Calculated properties

Q: What does r2SCAN, quasi-harmonic to first order give for BaMgSi (space group P4/nmm)?
A: The thermal expansion along c at 300 K by r2SCAN is 13.4 10⁻⁶/K.

Task: estimate the r2SCAN, quasi-harmonic to first order result for CaMgSi (calcium magnesium silicide) (space group P4/nmm).
Answer: thermal expansion along c at 300 K by r2SCAN 12.6 10⁻⁶/K